[HSE] Hg₂MnF₈ [C2/m]: computed least direct gap = 3.71 eV, computed band gap with spin-orbit coupling = 3.53 eV
[HSE] Ra₂CrN₃ [P1̄]: computed least direct gap = 1.80 eV, computed band gap with spin-orbit coupling = 1.76 eV, computed least direct gap with spin-orbit coupling = 1.80 eV
[HSE] SrAlH4I [C2/m]: computed least direct gap = 4.62 eV, computed band gap with spin-orbit coupling = 4.32 eV, computed least direct gap with spin-orbit coupling = 4.51 eV
[HSE] K₂Mg₃SiAs₄ [C222]: computed least direct gap = 2.01 eV, computed band gap with spin-orbit coupling = 1.57 eV